Computed values

Task: estimate the HISS result for BaSrZn4 in Immm.
Answer: calculated band gap 0.00 eV

Task: estimate the HISS+SOC result for Ru2LaSiAs in No. 107 (at 4 GPa).
Answer: calculated band gap 0.00 eV